Simulation summary

Ag-In-Pb compound AgInPb2 (P-6m2) by MACE-MPA-0 (machine-learned potential) → elastic constant C44 12.01 GPa, Poisson's ratio (Hill average) 0.422
ScCrB4 (Pbam) by GGA-PBE → magnetic moment 0.00 μB per atom